reaction Ru(CH2CHCHCH2)(PhEt)* → Ru(PhEt)* + CH2CHCHCH2* on Ru(10-15) precovered with 5.9 NH per nm², 1.69 nm² cell, PhEt: ethylbenzene | rev-vdW-DF2 (remark: the layer rearranges into a higher form than its reference, and a lower one may exist; the search may have missed a lower arrangement of the layer) | d_TS(Ru-C), breaking bond: 2.96 Å | imaginary frequency of the transition state (magnitude, rigid slab): 67 1/cm | net Bader charge of the adsorbate at the transition state: -0.72 e | ΔE_ZPE‡ for the forward reaction: -0.03 eV